Simulation summary

Measurements on undoped WPbO4 (scheelite, I41/a) find a band gap of 3.9 eV. According to HSE, Bi substituting for W in WPbO4 (P213) (1 in 4) (remark: doubtful) has a theoretical widest gap near the Fermi level of 2.107 eV.
According to r²SCAN, Zr substituting for Ti in L12 TiIr3 (Pm-3m) (1 in 8) has a substitution energy of 0.08 eV.